Calculated properties

At the HSE06 level, the F–F complex (FO–FO) in quartz (silica) (space group No. 154) (charge -1, spin 1/2, about C1 symmetry, nucleus: O with 2 Si at 1.60 to 1.61 Å, 3.31 Å from the atom with the most spin) (remark: this charge is never the stable one) shows an isotropic ¹⁷O hyperfine coupling a of -25.1 MHz, an axial ¹⁷O hyperfine coupling b (A∥ = a + 2b) of -2.07 MHz, a quadrupole coupling eQVzz/h of ¹⁷O of -5.74 MHz, a field-gradient asymmetry η of 0.03, a net spin on the atom (in its Voronoi cell) of 0.040 electrons and a net s spin on the atom (in its PAW sphere) of 0.003 electrons.